{"compound": "CsIO3", "space_group": "R3m", "system": "cell parameters taken from RbIO3", "method": "r2SCAN", "lowest optical phonon at the zone centre (negative if imaginary) [cm⁻¹]": 96.42}
{"compound": "PbSn3Te3Se", "space_group": "Amm2", "method": "r2SCAN", "lattice constant a [Å]": 4.458, "lattice constant b [Å]": 12.66, "lattice constant c [Å]": 9.095, "density [g/cm³]": 6.630, "mean distance to the nearest neighbour [Å]": 3.030}
{"compound": "ZrPtGe", "space_group": "F-43m", "system": "-3% biaxial strain in the (001) plane", "method": "r2SCAN-L", "energy relative to the unstrained cell [meV/atom]": 20.61, "mean in-plane stress, positive in tension [GPa]": -5.675}
{"compound": "RuPt2Al4", "space_group": "R-3m", "system": "-1% uniaxial strain along [0001]", "method": "LDA", "calculated band gap [eV]": 0.00}